Computed values

[r2SCAN+rVV10] rock-salt MgO with 4 Be for Mg in 16 formula units, one quasi-random cell, (111) film clamped to the lattice of VN, space group P1, pseudocubic axes a ≤ b ≤ c (remark: not checked against measurements; for one orientation of the dopants; includes local shifts around the defects): average polar displacement of Mg along a = 0.031 Å, average polar shift of Mg in the b direction = 0.042 Å, average Mg polar off-centering along c = 0.018 Å, P_ionic from formal oxidation states = 37.8 μC cm⁻²
[LDA] rock-salt MgO with 4 Be for Mg in 16 formula units, one quasi-random cell, (001) film at 0% biaxial strain, space group P1, pseudocubic axes a ≤ b (remark: not checked against measurements; includes local shifts around the defects): average polar displacement of Mg along a = 0.043 Å, average polar shift of Mg in the b direction = 0.047 Å, average Mg polar off-centering along c = 0.068 Å, P_ionic from formal oxidation states = 49.7 μC cm⁻²
[GGA-PBEsol] rock-salt MgO with 1 Be for Mg in 16 formula units, (111) film at +2% biaxial strain, space group Cm, pseudocubic axes a ≤ b ≤ c (remark: not checked against measurements; includes local shifts around the defects): average polar displacement of Mg along a = 0.019 Å, average polar shift of Mg in the b direction = 0.021 Å, average Mg polar off-centering along c = 0.021 Å, P_ionic from formal oxidation states = 12.5 μC cm⁻²
[r2SCAN+rVV10] rs-MgO (16-f.u. supercell, 4 Mg replaced with Sr), one quasi-random cell, stress-free, space group P1, pseudocubic axes a ≤ b ≤ c (remark: not checked against measurements; includes local shifts around the defects): average polar displacement of Mg along a = 0.018 Å, average polar shift of Mg in the b direction = 0.032 Å, average Mg polar off-centering along c = 0.051 Å
[LDA] rs-MgO (16-f.u. supercell, 1 Mg replaced with Be), (001) film clamped to the lattice of TiN, space group Cm, pseudocubic axes a ≤ b (remark: not checked against measurements; includes local shifts around the defects): average polar displacement of Mg along a = 0.018 Å, average polar shift of Mg in the b direction = 0.018 Å, average Mg polar off-centering along c = 0.015 Å, P_ionic from formal oxidation states = 10.9 μC cm⁻²
[GGA-PBEsol] MgO/BeO superlattice (rock salt, (001) orientation), 2 and 1 cation planes in turn, stress-free, space group Cc, pseudocubic axes a ≤ b (remark: not checked against measurements; the rock-salt cell is probably only metastable; functionals give different forms of the rock-salt cell; functionals give different space groups): average polar displacement of Mg along a = 0.000 Å, average polar shift of Mg in the b direction = 0.096 Å, average Mg polar off-centering along c = 0.131 Å, P_ionic from formal oxidation states = 53.1 μC cm⁻²
[GGA-PBEsol] rs-MgO (16-f.u. supercell, 1 Mg replaced with Be), (001) film clamped to the lattice of NbN, space group Cm, pseudocubic axes a ≤ b (remark: not checked against measurements; includes local shifts around the defects): average polar displacement of Mg along a = 0.029 Å, average polar shift of Mg in the b direction = 0.029 Å, average Mg polar off-centering along c = 0.012 Å, P_ionic from formal oxidation states = 13.8 μC cm⁻²
[GGA-PBEsol] a (001) superlattice of rock-salt MgO and BeO, 3 and 1 cation planes in turn, stress-free, space group P21, pseudocubic axes a ≤ b (remark: not checked against measurements; functionals give different space groups): average polar displacement of Mg along a = 0.000 Å, average polar shift of Mg in the b direction = 0.080 Å, average Mg polar off-centering along c = 0.000 Å, P_ionic from formal oxidation states = 27.4 μC cm⁻²